Crystal, Symmetry, Theory, Magnetic moment [Bohr magnetons per atom], experiment
Sr2Bi2S5, P-3m1, DFT (r2SCAN), 0.00, -
CrAs, P63/mmc, r²SCAN+rVV10, 0.00, "CrAs (zincblende, F-43m): saturation moment per atom = 1.5 μB (film, 300 K, epitaxial on GaAs(001), field in plane, SQUID magnetometry)"